| Crystal | Symmetry | Functional | Result |
|---|---|---|---|
| Ga$_3$Pt$_5$(221) slab | Cmmm, no. 65 | DFT-r2SCAN | work function 5.08 eV |
| ZnBe3Se4 | P63mc | DFT-r2SCAN | volume per atom 18.5 A^3/atom |